DFT results

Calculations on the wurtzite-stannite Cu2MgSiSe4(110) surface (terminated by MgSe over CuSe, from the bulk band edges) with HSE06 yield an ionization energy of 5.6 eV.